First-principles data

| Crystal | Space group | Method | Remark | Formation energy per atom [eV atom⁻¹] |
|---|---|---|---|---|
| trigonal RuNbN2 | P-3m1, trigonal | AM05 | doubtful: it includes the strain energy of another functional's geometry | -0.11 |
| cubic AgSn2 | Fm-3m, cubic | PW91 | - | 0.04 |
| cubic Ag3Au | Fm-3m, cubic | PET-OMAD-S (machine-learned potential) | - | 0.00 |
| Ti2CuAl | I4/mmm | DFT-PBE | doubtful: it includes the strain energy of another functional's geometry | -0.25 |